| crystal | symmetry | system | functional | remark | result |
|---|---|---|---|---|---|
| V2CrSi6 | C222 | +2% biaxial strain in the (100) plane | OFR2 | - | calculated E_gap 0.00 eV |
| Co2NiAl5 | R-3m | at 3 GPa | MACE-MPA-0 (machine-learned potential) | - | atomic volume 13.6 A^3/atom |
| Hf5Mn4Ru | P4/mmm | - | PBEsol | without LO-TO splitting | highest-frequency Γ mode without LO–TO splitting 229 cm⁻¹ |
| In4AlN3As2 | Cm | -2% uniaxial strain along [010] | HSE06 | - | atomic volume 18.3 A^3/atom |
| SbNO | I2_12_12_1 | -1.5% [001] uniaxial strain | HSE06 | - | calculated E_gap 2.60 eV |
| Ti2V3Cu | R-3m | - | HSE06 | - | second-order elastic constant C33 312.3 GPa; second-order elastic constant C44 76.20 GPa; Poisson's ratio (Voigt–Reuss–Hill average) 0.315; speed of sound (longitudinal, polycrystalline) 6.559 km/s; transverse wave speed cT in a polycrystalline solid 3.412 km/s; Debye temperature from elastic constants 469.4 K |
| Mn2Pd3Ni5 | P4/mmm | - | PBEsol | - | density 9.833 g/cm3; mean NN distance 2.508 Å; a-axis lattice constant 2.689 Å; unit cell dimension c 16.87 Å; mean distance d_avg of the 12 nearest atoms from the Pd site 2.630 Å |
| Pd4B | R-3m | - | SCAN+rVV10 | - | density of states N(E) averaged over approximately EF ± 0.2 eV 0.540 states/eV per atom |
| Ba2ZnAsBi | P2_1/m | (010)-plane biaxial strain: -3% | HSE06 | - | calculated minimum vertical band gap 0.739 eV; strain energy per atom 11.52 meV per atom; half-trace of the in-plane stress tensor (compression negative) -1.710 GPa |
| Hf2GeSiO8 | P-4m2 | (001)-plane biaxial strain: +1.5%, cell clamped out of plane | GW (G0W0@PBEsol) | - | calculated E_gap 4.70 eV |
| HfPtO4 | Cmmm | - | PBEsol | - | Debye temperature from elastic constants 425.1 K |
| Pt2S3Te | P-1 | 0.5 GPa | PBEsol | - | a-axis lattice constant 6.132 Å; unit-cell edge length b 6.299 Å; unit cell dimension c 7.348 Å; density 8.700 g/cm3; mean NN distance 2.425 Å; minimum first-shell distance around Pt 2.375 Å |